First-principles data

1. Hf3NiC in Cmcm: HSE06 calculated energy band gap 0.00 eV
2. Ba2SrY3Ag3Sn3 in Imm2, orthorhombic: LDA electronic density of states near the Fermi level (within about 0.4 eV) 0.612 states/eV per atom
3. Mn3CuAl4 in Pmmm, +1.2% biaxial strain in the (001) plane: PBEsol electronic density of states near the Fermi level (within about 0.2 eV) 0.848 states/eV per atom, spin polarisation in the vicinity of the Fermi level -47.90 %, maximum atom-resolved spin moment 1.935 μ_B, strain-induced change in total energy 3.652 meV/atom, average in-plane stress (tensile positive) 3.854 GPa
4. LuIBr in P2_1/m, monoclinic: HSE06+D3(BJ) volume 29.2 Å³/atom
5. Nb3MnFe2 in P4/mmm, tetragonal: PET-OMat-S (machine-learned potential) E_form -0.06 eV atom⁻¹
6. TlPtBiO6 in P312, trigonal: PBEsol electronic density of states near the Fermi level (within about 0.2 eV) 0.188 states/eV per atom
7. Co7Cu in Fm-3m, cubic: SevenNet-0 (machine-learned potential) lowest q = 0 optical phonon frequency ν_opt (minus sign if imaginary) 101.3 cm^-1
8. AlMo in C2/m, monoclinic: HSEsol electronic density of states near the Fermi level (within about 0.2 eV) 0.429 states/eV per atom